Calculated properties

With r2SCAN+rVV10, we obtain for fluorinated monoclinic HfO2(001), with 7.6 bridging F per nm², after replacing 0.9 O per nm² by 2 F each (A = 1.05 nm² per surface cell) (remark: a rebuilt layer, which a real surface needn't reach; the starting surface has a lower form) a Q_Bader (mean, before modification) of surface Hf that ends up bonded to 1 added F of 2.73 e, a post-modification mean Bader charge of surface Hf bound to 1 added F of 2.79 e, a mean interatomic distance prior to modification along the retained back-bonds to F and O neighbours, for surface Hf later bound to 1 newly introduced F of 2.125 Å and an avg. length of intact Hf–F/Hf–O back bonds, after modification, surface Hf with 1 added F of 2.122 Å.